Compound; Symmetry; Case; Theory; Remark; Result
aluminum; Fm-3m, cubic; (111)[11-2] shear loading, all other σ_ij = 0; r2SCAN meta-GGA; -; "strain normal to the plane (at 1.4% shear strain) 0.0 %; strain normal to the plane (at 3.5% shear strain) 0.1 %; strain normal to the plane (at 7% shear strain) 0.5 %; strain normal to the plane (at 10.5% shear strain) 1.0 %; strain normal to the plane (at 14% shear strain) 1.7 %"
(31-40) 180° domain wall in wurtzite AlN; -; IDB* with kinks 3.5 u.c. apart, migration step = shift of the existing kinks; r²SCAN+rVV10; this method missed its lab check; expansion across the wall 3 pm
bare (110) face of molybdenum; -; "reaction Mo(PhEt)2 → C16H19Mo* + H* (by C-H scission; Mo(PhEt)2 = bis(ethylbenzene)molybdenum) at a full inhibitor layer of bis(dimethylamino)dimethylsilane (bound by SiMe2(NMe2)2 → SiC6H17N2* + ½ H2; 2.0 per nm²), lateral cell area 1.54 nm², under 10 Pa of gas"; transition-state theory on rev-vdW-DF2//r²SCAN+rVV10; "not checked against measurements; the inhibitors move aside, over an unknown barrier; with estimated vibrations"; "Arrhenius activation energy of the reaction from the adsorbed state (250 °C) 1.17 eV; log10 of the rate constant of the reaction from the adsorbed state in s⁻¹ (250 °C) 1.2; log10 of the reverse rate constant in s⁻¹ (250 °C) 3.8"
P_S in free-standing monolayer 1T-ZrS2; -; -; r²SCAN+rVV10; "a lower bound, as the guest's own compounds aren't counted; not checked against measurements"; "formation energy when neutral (Zr-rich, with P from black P) 0.45 eV; formation energy when neutral (S-rich, with P from black P) 3.04 eV"
low-density a-InGaZnO4 model with ρ = 5.53 g·cm⁻³; -; "O atom (of a hydroxyl; neighbours Zn at 2.05 Å (which has 5 O), In at 2.22 Å (6 O), In at 2.25 Å (6 O); H at 0.967 Å; 0.97 Å from the defect) at interstitial H (charge +1; as a hydroxyl; nearest metals Zn at 2.6 Å, In at 2.7 Å, In at 2.8 Å, Ga at 3.2 Å and Ga at 3.2 Å)"; HSE06 on r²SCAN geometries; "such values missed their lab check; a learned potential made the glass; includes a lasting rearrangement of the glass"; "quadrupole coupling C_Q of ¹⁷O -6.55 MHz; field-gradient asymmetry η 0.23"
TaP; I41md; free-standing 2.28 nm thick (001) film, 16 atomic layers, unlike faces with the top one Ta-terminated; PBEsol + non-self-consistent spin-orbit coupling on rescaled r²SCAN geometries; functionals differ widely on its moments; density of states at the Fermi level 0.355 states/(eV atom)
gas-phase silylation Ir(MeCp)(cod) + SiH4 → Ir(SiH3)(cod) + MeCpH; -; MeCpH: 1-methylcyclopentadiene, cod: 1,5-cyclooctadiene; r²SCAN-D4//ωB97X-D3(BJ); not checked against measurements; transition-state enthalpy at 298 K (relative to the separated reactants, singlet path, step 1 of 2) 88.2 kJ/mol
gas-phase reaction LaI3 → LaI2 + I; -; -; PBE0-D3(BJ); -; "La-I distance to the leaving ligand in the reactant 2.948 Å; total Wiberg-Mayer bond order to the leaving ligand 1.10; relaxed force constant of the bond that breaks 118 N/m; Bader charge on the leaving ligand in the reactant -0.64 e; electronic dissociation energy to unrelaxed fragments 404 kJ/mol"
silanol-terminated SiO2 (α-cristobalite, (101) face) with 4.9 single ≡Si–OH sites per nm²; -; "C atom (in a molecule with no bond to the surface; bonded to 3 H and C) of intact adsorbed BuSH, adsorption density 0.61 nm⁻²"; HSE06 ΔSCF on r²SCAN+rVV10 geometries; its lab check passed, but had no case like this; core-level C 1s binding energy (from the vacuum level of the adsorbate-free surface, calibrated to one measured line) 289.94 eV
polar o-HfO2 with 12.5% of the cations replaced by Y and 3.12% of the O sites left vacant as compensation; -; zero external stress, random alloy modelled by one Hf28Y4O62 SQS; DFT-LDA; -; "lattice constant a 5.188 Å; lattice constant b 5.016 Å; lattice constant c 5.061 Å"
H elimination from cyclo[C(CHCH2)CHCHCHCH]* to give cyclo[C(CHCH2)CCHCHCH]* + H* on the Si-terminated (011) face of IrSi (b < a < c); -; -; harmonic transition-state theory on optB88-vdW//rev-vdW-DF2; the same calculation in rev-vdW-DF2 missed its lab check on barriers; "log10 of the forward rate constant in s⁻¹ (200 °C) 2.7; log10 of the forward rate constant in s⁻¹ (300 °C) 4.6; log10 of the forward rate constant in s⁻¹ (400 °C) 5.9; log10 of the backward rate constant in s⁻¹ (300 °C, per site at unit coverages) 5.4"
oxygen vacancy in amorphous indium–zinc oxide (In:Zn atomic ratio 2:1); -; 7 sites averaged, 3 In and 1 Zn around the O site; HSE06 hybrid DFT; "a learned potential made the glass; probably too shallow; leaves out levels buried in the valence band; some of its traps are shallow in r2SCAN, and may ionise in a larger cell"; filled Kohn-Sham defect level relative to the conduction band minimum (charge 0) -0.56 eV